At the r2SCAN meta-GGA level, ScInTeSe (space group R3m) shows a formation energy of -1.2 eV/atom.
According to HSE06 hybrid DFT, GdCuO₂ (space group R3̄m) has a formation energy of -2.4 eV/atom.
At the r2SCAN meta-GGA level, ordered K₀.₂₅Na₀.₇₅Si₂ (space group P6/mmm) shows a formation energy of 0.1 eV/atom.
At the r2SCAN meta-GGA level, CsRb₈AuO (space group Cmcm) shows a formation energy of -0.3 eV/atom.
At the r2SCAN meta-GGA level, HgZn₃(CN₂)₄ (space group I4̄2m) shows a formation energy of 0.0 eV/atom.
According to r2SCAN+U, double perovskite Sr₂CoTeO₆ has a formation energy of -2.2 eV/atom.
According to r2SCAN+U, VOF (space group I4/m) has a formation energy of -2.8 eV/atom.
At the r2SCAN meta-GGA level, Cs₃Ag (space group Cmcm) (ISPIN = 1) shows a formation energy of 0.0 eV/atom.
At the r2SCAN meta-GGA level, PaOs₂ (space group P6₃/mmc) shows a formation energy of -0.3 eV/atom.
According to r2SCAN+U, CaLaFeO4 (space group Cmc21) has a formation energy of -2.9 eV/atom.
In experiments on CdTiO3 (hexagonal, R-3), the formation enthalpy is -1186.6 kJ/mol (298 K). According to r2SCAN meta-GGA, CdTiO3 (space group R3c) has a formation energy of -2.5 eV/atom.
At the r2SCAN meta-GGA level, Zr₅Al₂SiN (space group I4/mcm) shows a formation energy of -0.8 eV/atom.
At the HSE06+D3 level, CuMgAuGeTe4 (space group I-4) shows a formation energy of -0.3 eV/atom.
According to rev-vdW-DF2, BaIn2Se2 (space group R-3m) has a formation energy of -1.0 eV/atom.
At the r2SCAN meta-GGA level, Na₂CdSiO₄ (space group Pc) shows a formation energy of -2.2 eV/atom.
According to r2SCAN+rVV10, SbTeSe (space group C2/m) has a formation energy of -0.2 eV/atom.
According to r2SCAN meta-GGA, Cu2Pt4SiB2S10 (space group Pmna) has a formation energy of -0.5 eV/atom.
According to r2SCAN+rVV10, K₃PtAu₃ (space group Cmcm) has a formation energy of -0.2 eV/atom.
According to HSE06 hybrid DFT, MgBe2S3 (space group I-4m2) has a formation energy of -1.2 eV/atom.
At the r2SCAN meta-GGA level, ordered Ta₀.₂₅Nb₀.₇₅C (space group Pm3̄m) shows a formation energy of -0.7 eV/atom.
According to r2SCAN meta-GGA, BaAc₂O₄ (space group I4̄2d) has a formation energy of -3.3 eV/atom.
At the r2SCAN meta-GGA level, Zr₃Zn (space group P4/mmm) shows a formation energy of -0.1 eV/atom.
According to r2SCAN+rVV10, AgTe3 (space group R-3m) has a formation energy of 0.0 eV/atom.
At the r2SCAN+rVV10 level, SrCu₂Sn₂Te₄ (space group Cm) shows a formation energy of -0.5 eV/atom.
According to r2SCAN meta-GGA, NaZn₁₃ (space group Fm3̄c) has a formation energy of -0.1 eV/atom.
According to r2SCAN meta-GGA, Na₂Ni₂Co₃AlO₁₂ (space group P31m) has a formation energy of -1.5 eV/atom.
At the r2SCAN+U level, SmBiAl₂Mo₂O₁₂ (space group P3̄) shows a formation energy of -2.5 eV/atom.
At the r2SCAN meta-GGA level, LiNi₄H₅ (space group I4/m) shows a formation energy of -0.1 eV/atom.
According to r2SCAN meta-GGA, SrFe₂OS₂ (space group Pmmn) has a formation energy of -1.5 eV/atom.
According to r2SCAN+rVV10, Cs3TaTe4 (space group Pnma) (no spin) has a formation energy of -1.0 eV/atom.
At the r2SCAN+U level, Mn₃O₅ (space group C2/c) shows a formation energy of -1.9 eV/atom.
At the r2SCAN meta-GGA level, Ca₇Pb₆La₂Ge₆Si₃O₃₄ (space group Pm) shows a formation energy of -2.5 eV/atom.